Computed values

TiW2SiC4 (P3m1), +1% biaxial strain in the (0001) plane; hybrid DFT (HSE06) (remark: without LO-TO splitting); maximum zone-center phonon frequency (no LO-TO splitting) 734 1/cm